Simulation summary

ScFe₄As₂ (space group P4₂/mnm) | HSE06 hybrid DFT (remark: doubtful: it includes the strain energy of another functional's geometry) | formation energy per atom: -0.26 eV atom⁻¹
NbW₄S₈Se₂ (space group Cm) | r2SCAN+rVV10 | formation energy per atom: -0.98 eV atom⁻¹
MnFe₅Ni₄ (space group P4mm) | GGA-PBEsol | formation energy per atom: 0.00 eV atom⁻¹
Cs₃Cl₂Br (space group P3̄m1) | PBEsol+D3(BJ) (remark: doubtful: it includes the strain energy of another functional's geometry) | formation energy per atom: -2.10 eV atom⁻¹
AuInTe2 (space group Pccm) | PET-OMat-S+D3(BJ) (machine-learned potential) (remark: doubtful: it relaxed to a cell whose proportions differ from the given one's by over 8%) | formation energy per atom: -0.16 eV atom⁻¹
cubic titanium trialuminide | PET-OMat-S (machine-learned potential) | formation energy per atom: -0.38 eV atom⁻¹ [expt.: TiAl3 (DO22, I4/mmm): formation enthalpy = -146.4 kJ/mol (298 K)]
Cs₂Ga₂P₂O (space group C2/m) | OFR2 | formation energy per atom: -0.91 eV atom⁻¹
La3YNi14 (space group R3m) | GGA-PBEsol | formation energy per atom: -0.32 eV atom⁻¹
Ta₂NbMo₈ (space group C2/m) | r2SCAN+SOC (remark: doubtful: it includes the strain energy of another functional's geometry) | formation energy per atom: -0.11 eV atom⁻¹
Sr₂Cu₄Ga₃Sn (space group P4̄m2) | BEEF-vdW (remark: doubtful: it includes the strain energy of another functional's geometry) | formation energy per atom: -0.29 eV atom⁻¹
CdIn₂SiAs₄ (space group I4̄2m) | vdW-DF3-opt2 | formation energy per atom: -0.13 eV atom⁻¹
HfCoGe (space group Pnma) | MACE-MPA-0 (machine-learned potential) | formation energy per atom: -0.69 eV atom⁻¹
VTa2Si2 (space group P4/mbm) | LAK (remark: doubtful: it includes the strain energy of another functional's geometry) | formation energy per atom: -0.56 eV atom⁻¹
Fe₅MnCoNi₅ (space group Cm) | GGA-PBEsol | formation energy per atom: 0.03 eV atom⁻¹
RbLiSnCl6 (space group P312) | WC (remark: doubtful: it includes the strain energy of another functional's geometry) | formation energy per atom: -1.46 eV atom⁻¹
GaAl₂P₂Sb (space group I4̄m2) | r2SCAN meta-GGA | formation energy per atom: -0.44 eV atom⁻¹
AgCdInS3 (space group Cm) | HSE06 hybrid DFT | formation energy per atom: -0.62 eV atom⁻¹
BaAu6Ge (space group R-3m) | r2SCAN meta-GGA | formation energy per atom: -0.32 eV atom⁻¹
Cd₆S₄TeSe (space group C2) | WC (remark: doubtful: it includes the strain energy of another functional's geometry) | formation energy per atom: -0.46 eV atom⁻¹
Mg₂Au₄CuSn (space group R3̄m) | PET-OMat-S (machine-learned potential) | formation energy per atom: -0.35 eV atom⁻¹
LaYCd₆ (space group P4/mmm) | GAM | formation energy per atom: -0.21 eV atom⁻¹
Ir₄YBiO₁₂ (space group C2/m) | r2SCAN meta-GGA | formation energy per atom: -1.30 eV atom⁻¹
Cs₅H₄Br (space group C2/m) | PET-OMat-S (machine-learned potential) | formation energy per atom: -0.51 eV atom⁻¹
FePd₂Au (space group P4/mmm) | vdW-DF-cx (remark: doubtful: it includes the strain energy of another functional's geometry) | formation energy per atom: -0.08 eV atom⁻¹